crystal & system & theory & remark & Ir 4f7/2 core-electron binding energy (CEBE) from EF on a scale anchored to one measured line [eV] & Ir 4f7/2 relative binding energy (substrate line set to zero) [eV] & Ir 4f7/2 BE shift from the substrate line (initial-state part only) [eV] & final-state (screening) contribution to the Ir 4f7/2 binding energy shift from the substrate line [eV] \\
\hline
adsorbate-free Ir(111) & surface Ir atom (bonded to H and 9 Ir, and to Si of the adsorbate; 0.2 Å above the adsorbate-free surface's top heavy atom) beside the adsorbed product of the step SiH2Cl* → SiH2* + Cl* (earlier: SiH2Cl2 dissociates at its bond to Cl), adsorbate coverage of 0.98 per nm² & r2SCAN ΔSCF on r2SCAN+rVV10 geometries & its lab check passed, but had no case like this; one H had left the Si atom beforehand, which the equation doesn't show; the product may have lower forms & 60.76 & -0.05 & -0.31 & 0.26 \\